{"formula": "Na3Mn2TiS6", "sg": "C2/m", "xc": "DFT (r2SCAN)", "net spin moment [μB per atom]": 0.00}
{"formula": "Ga3GeMn4Rh8", "sg": "R-3m", "xc": "DFT (r2SCAN)", "E_f [eV/atom]": -0.68}
{"formula": "potassium hexachlorotantalate(IV)", "sg": "Fm-3m", "xc": "r2SCAN+rVV10 shifted to the HSE06 gap", "refractive index extrapolated to infinite wavelength": 2.03, "ε_inf": 4.12, "index of refraction n for 589 nm light": 1.52, "direct absorption edge (α = 1 μm⁻¹) [eV]": 1.46, "calculated absorption threshold measured from the band-gap energy [eV]": 0.30, "direct absorption edge (α = 10 μm⁻¹) [eV]": 1.47, "measured": "K2TaCl6 (phase not stated): refractive index = 1.789"}
{"formula": "ordered Sn3PTe0.5Se1.5", "sg": "C2/m", "xc": "r2SCAN+rVV10", "imaginary dielectric function ε2 (interband only) at 0.5 eV": 20, "imaginary dielectric function ε2 (interband only) at 0.75 eV": 4.4, "imaginary dielectric function ε2 (interband only) at 1 eV": 1.8, "imaginary dielectric function ε2 (interband only) at 1.25 eV": 6.5, "imaginary dielectric function ε2 (interband only) at 1.5 eV": 26, "imaginary dielectric function ε2 (interband only) at 2 eV": 57}